Within r²SCAN, RbO2 (010) [C2/c] (4.5 Å thick) is found to have a surface formation energy of 0.27 J m⁻².